Computed values

When tetragonal ordered CsMgAs0.5Sb0.5 (space group P4mm) is calculated with N12 (remark: doubtful), the average high-frequency dielectric constant is 8.309 and the direction-averaged n(0) is 2.882.
We ran r2SCAN meta-GGA on Rb4Au4Se2TeS (space group Imm2) (at 6 GPa) and found that its average high-frequency dielectric constant is 5.568 and its direction-averaged n(0) is 2.360.
We ran GGA-PBEsol on monoclinic indium oxide fluoride (space group P21/c) (remark: doubtful) and found that its average high-frequency dielectric constant is 3.986 and its direction-averaged n(0) is 1.996.
When tetragonal ordered CdS0.25Te0.75 (space group I-42m) is calculated with r2SCAN meta-GGA (remark: doubtful), the average high-frequency dielectric constant is 7.132 and the direction-averaged n(0) is 2.671.
When monoclinic trilithium tantalate (space group C2/m) is calculated with r²SCAN+D3(BJ)-ATM, the average high-frequency dielectric constant is 3.734 and the direction-averaged n(0) is 1.933.
When cubic Fr2AgGaF6 (space group Fm-3m) is calculated with r2SCAN meta-GGA, the average high-frequency dielectric constant is 2.642, the direction-averaged n(0) is 1.625 and the signed birefringence (nε − nω) is 0.000.
We ran PBEsol+D4 on tetragonal ordered Al0.5In0.5N (space group P-4m2) (remark: doubtful) and found that its average high-frequency dielectric constant is 6.252 and its direction-averaged n(0) is 2.500.
When BaPbF6 (space group R-3m) (on the lattice of BaSnF6) is calculated with HLE16, the average high-frequency dielectric constant is 2.299, the direction-averaged n(0) is 1.516 and the signed birefringence (nε − nω) is 0.060.